We ran DFT-r2SCAN on Fe14AlSi [#123] and found that its unit cell dimension a is 5.748 Å and its c-axis lattice parameter is 5.671 Å. We ran DFT-r2SCAN on TiMnIrGe [#216] and found that its unit cell dimension a is 5.969 Å. We ran HISS+SOC on a (100) film of CsHSe (ca. 10 Å thick, in the ordered crystal's own setting, outermost Cs sites occupied by Tl) and found that its theoretical bandgap is 2.92 eV. When RhPtCu4 [P4/mmm] is calculated with DFT-PBEsol, the average DOS within approximately ±0.2 eV of the Fermi level is 0.764 states/eV per atom, the Voigt–Reuss–Hill shear modulus is 64.94 GPa, the E_VRH is 175.8 GPa, the second-order elastic constant C11 is 289.9 GPa, the second-order elastic constant C12 is 146.6 GPa and the second-order elastic constant C13 is 186.9 GPa.